Simulation summary

Calculations on the band of the antisymmetric Si-N stretch of NH bonded to two Si (mixed with the bend of NH bonded to two Si; motion of the slab's own bonds; 9 modes per cell) on β-Si3N4(0001) with 6.0 F and 6.0 NH per nm² (slab model with a cell area of 1.5 nm²) with r2SCAN+rVV10 yield a mean length of the bonds involved in the stretch of 1.696 Å, a Cartesian IFC between the bonded atoms in the bond direction of 22.2 eV/Å² and a share of the assigned vibration in the band of 56 %. Calculations on the band of the Hf-Cl stretch of Cl bonded to Hf (mixed with the motion of the slab's own bonds; 2 modes per cell) at the reacting site after the step Si-H* + HfCl4 → Si-HfCl3* + HCl on 4H-SiC(0001) slab with one H adsorbed on every first-layer Si atom (slab model with a cell area of 1.0 nm²) with rev-vdW-DF2 (remark: the product may have lower forms) yield a mean length of the bonds involved in the stretch of 2.324 Å. Calculations on the band of the antisymmetric C-H stretch of CH3 bonded to N (the 3rd highest in wavenumber of 3 such; one mode per cell) at the reacting site after the step O-H* + Hf(NEtMe)4 → O-Hf(NEtMe)3* + HNEtMe on α-cristobalite SiO2(101) slab bearing 4.9 single silanols (≡Si-OH) per square nanometer of surface (slab model with a cell area of 1.6 nm²) with rev-vdW-DF2 (remark: the product may have lower forms) yield a mean length of the bonds involved in the stretch of 1.111 Å. Calculations on the band of the O-H stretch of OH bonded to Zn (4 modes per cell) on hydroxyl-terminated wurtzite-type ZnO(10-10) with 3.0 terminal and 3.0 bridged OH per nm² plus 3.0 coadsorbed H2O per nm² (slab model with a cell area of 1.3 nm²) with r2SCAN+rVV10 yield a mean length of the bonds involved in the stretch of 0.961 Å and a Cartesian IFC between the bonded atoms in the bond direction of 50.0 eV/Å².